Crystal	Space group	Functional	ΔE_f [eV per atom]	lab value
GeAs2S	Pmn21	r2SCAN+rVV10	-0.1	-
Au5Si3	C2	DFT-r2SCAN	0.0	-
W2TaEr2TlO12	C2/c	PBE0	-2.7	-
HgSiO3	P63/m	r2SCAN0	-1.9	-
V2Ti2CrO8	P1	r2SCAN+U	-2.8	-
SmMg3Bi	P4/nmm	DFT-PBEsol	-0.3	-
Sr6YAlB6O18	R-3	DFT-r2SCAN	-3.1	-
AgLaOTe	R-3m	DFT-r2SCAN	-2.0	-
Sc6Sb2TeI6	P-3m1	DFT-r2SCAN	-1.3	-
Bi2TlBa2	Immm	DFT-r2SCAN	-0.8	-
Mn6Cu2LiTe9	Imm2	DFT-r2SCAN	-0.5	-
Zn3Ru8Te19	Cmc21	r2SCAN+rVV10	-0.4	-
Ti2Nb2W3Si4N13	P3m1	DFT-r2SCAN	-1.2	-
SrGe2O5	P-1	PBE0	-2.1	-
Al3CoO6	R3	r2SCAN+U	-2.8	-
orthorhombic indium monosulfide	Pnnm	r2SCAN+rVV10	-0.7	formation enthalpy -0.7157 eV/atom (298.15 K)